Computed values

- Ca2Ag (#189): r²SCAN+rVV10 calculated band gap 0.0 eV
- Rh3Ni(110) (#47), t_film = 4.3 Å: HSE06 calculated band gap 0.0 eV
- UCuPO (#129): mBEEF calculated band gap 0.0 eV
- ordered Rb0.75K0.25Cl2 (#1): GW (G₀W₀@r²SCAN) calculated band gap 5.3 eV
- Fe4Co3, (001) thin film, around 10 Å thick, {100} surface in the parent cubic setting, substitutional Ru on the outermost Fe sites: PBEsol calculated band gap 0.0 eV
- FeCo3Ni2 (P3m1): HISS calculated band gap 0.0 eV
- Mn2CoZn, (110) thin film, thickness ≈ 8 Å, Mg substituted for the outermost Zn: HSE12s calculated band gap 0.0 eV
- Na6AsPS8 (#6): PBEsol calculated band gap 2.1 eV
- CdZn2STe2(100) (#119), t_film = 6.3 Å: r²SCAN+D3(BJ)-ATM calculated band gap 1.5 eV
- SrAc2S2H4 (#139): r2SCAN calculated band gap 1.7 eV
- Ag2MnCr2S6 (C2/m), (010) surface, 10.2 Å film: r2SCAN calculated band gap 0.5 eV
- HfTi2N2(010) (#71), t_film = 8.2 Å: HSE12s+SOC calculated band gap 0.0 eV